Simulation summary

* α-cristobalite SiO2(101) with 4.9 single silanols per nm², reaction O-InMe2* + H2Se → O-InMe(SeH)* + CH4 (co-reactant's ligand exchange; following O-H* + InMe3 → O-InMe2* + CH4; the grafted In is bonded to one O and one OH of the surface), 1.63 nm² cell: r2SCAN+rVV10 (remark: charges from the smooth valence density) Bader charge on the reacting O atom in the transition state -1.46 e, Bader charge on the reacting In atom in the transition state 1.44 e, Bader charge on the reacting C atom in the transition state -0.47 e, Bader charge on the reacting Se atom in the transition state -0.41 e